First-principles data

Within DFT-LDA, Pb₂ZrSnO₆ (I4mm) ((001) biaxial strain, ε = +0.5%) is found to have an energy relative to the unstrained cell of 0.594 meV/atom and a mean in-plane stress, positive in tension of 1.416 GPa.
LaNbSe4 (I41/a) (-2% biaxial strain in the (001) plane) was studied in PET-MAD-S 1.6 (machine-learned potential), where its energy relative to the unstrained cell equals 5.435 meV/atom and its mean in-plane stress, positive in tension equals -1.534 GPa.
Within DFT (PBE), AgIn (P4/mmm) ((100) biaxial strain, ε = +1%) (remark: doubtful) is found to have an energy relative to the unstrained cell of 0.212 meV/atom.
Within GFN1-xTB (tight binding), InN (indium nitride) ((112̄0) biaxial strain, ε = -1.5%) is found to have an energy relative to the unstrained cell of 3.162 meV/atom and a mean in-plane stress, positive in tension of -1.958 GPa.
Within GFN1-xTB (tight binding), Ga7P6As (Imm2) (+1% uniaxial strain along [100]) is found to have an energy relative to the unstrained cell of 0.690 meV/atom and a uniaxial stress, positive in tension of 0.971 GPa.
Within PET-OMat-S (machine-learned potential), PtPdSi₂ (P2₁/m) ((010) biaxial strain, ε = -3%) is found to have an energy relative to the unstrained cell of 17.50 meV/atom and a mean in-plane stress, positive in tension of -6.163 GPa.
ZrSi₂N₄ (R3m) ((0001) biaxial strain, ε = +2.4%) was studied in DFT (PBEsol), where its energy relative to the unstrained cell equals 11.84 meV/atom and its mean in-plane stress, positive in tension equals 6.431 GPa.
YRh₃C (Pm3̄m) (uniaxial strain ε = -1.5% along [111]) was studied in DFT (PBE), where its energy relative to the unstrained cell equals 2.160 meV/atom and its uniaxial stress, positive in tension equals -3.155 GPa.